Simulation summary

## GaS, two-dimensional crystal, with +1.2% equibiaxial strain applied in the sheet plane
TPSS results
EA: 4.0 eV

## Na2Ag2OTe (100) in #35, film thickness 12.2 Å
DFT (PBE) results
EA: 3.1 eV

## Mg3SSe2 (11-20) in #156, film thickness 4.1 Å
DFT (PBEsol) results
EA: 3.3 eV

## BN, thin (110)-oriented layer, with a thickness of about 8 Å
DFT (PBE) results
EA: 4.1 eV